compound; system; method; remark; result
Si(110) slab with H atoms on the remaining surface sites; those unreacted Si-H bonds that were held in place (9 per cell) around the step SiH3* → SiH* + H2(g) (at two bonded surface atoms (Si-SiH3 and Si-H)), 1.3 nm² cell; finite-field PBEsol; "not checked against measurements; the product may have lower forms; each bond is taken as a local mode"; summed infrared intensity of their stretches (after the step, field normal to the surface) 47 km/mol
Ge(001)-(2×1) with its outermost layer of Si, otherwise H-terminated; "those unreacted Si-H bonds that were held in place (14 per cell) around the step Cl* + H* → HCl(g) (with both atoms from the first of two neighbouring top atoms that aren't dimerised (SiH-Cl and SiH-H); each site atom also has an outer H), 2.6 nm² cell"; finite-field PBEsol; "not checked against measurements; each bond is taken as a local mode"; summed infrared intensity of their stretches (before the step, field normal to the surface) 195 km/mol
hydroxylated m-HfO2(-111) surface (OH coverage: 2.3 nm⁻² terminal, 2.3 nm⁻² bridging); those unreacted O-H bonds that were held in place (3 per cell) around the step O-H* + SiH3(NSi2H6) → O-SiH3* + disilazane, 1.3 nm² cell; finite-field PBEsol; "not checked against measurements; each bond is taken as a local mode"; summed infrared intensity of their stretches (before the step, field normal to the surface) 62 km/mol
SiO2(101) (α-cristobalite, 4.9 single silanols/nm²); those unreacted O-H bonds that were held in place (4 per cell) around the step Si-O-H* + HfCl4 → Si-O-HfCl3* + HCl (earlier: SiCl4 binds at O-H and loses Cl as HCl, then H2O replaces the grafted group's Cl with OH, releasing HCl (three times)), 1.6 nm² cell; finite-field PBEsol; "not checked against measurements; the product may have lower forms; each bond is taken as a local mode"; summed infrared intensity of their stretches (after the step, field normal to the surface) 30 km/mol